Formula  Space group  Method  Remark  ΔH_mix relative to SrCaO2 (I41/amd) and SrMgO2 (I41/amd) [meV atom⁻¹]
MgCaSr2O4  I-4m2  PBEsol+D3(BJ)  doubtful: the cell and its end members may not have kept one structure  22.52